First-principles data

crystal  space group  method  net magnetization [Bohr magnetons per atom]
AgZnP  F-43m  DFT-HSE06  0.0
Sc3Ti4Ta3O20  Cmmm  DFT-r2SCAN  0.0
K2NaBP2  Ibam  vdW-DF3-opt2  0.0
Cu6SnWSe8  F-43m  DFT-r2SCAN  0.0
GaAl  P4/mmm  DFT-r2SCAN  0.0
KBa4Zn2Al3Bi  P3m1  DFT-r2SCAN  0.0
Ti2TaRe  Fm-3m  DFT-r2SCAN  0.0
NbS2Br2  C2/m  r2SCAN+D4  0.0
LiGeON  Pca2_1  PBE0  0.0
LuMg2Ni  Cmcm  DFT-r2SCAN  0.0
SrFeAsH  P4/nmm  DFT-r2SCAN  0.0
Rb2B4O7  Fdd2  r2SCAN+rVV10  0.0
K2Cu2HfTe4  C222  r2SCAN+rVV10  0.0
K2(BF4)F  P2_1/c  r2SCAN+rVV10  0.0
Cs2TlBiBr6  P4/m  r2SCAN+rVV10  0.0
chalcopyrite CdSiP2  -  r2SCAN+rVV10  0.0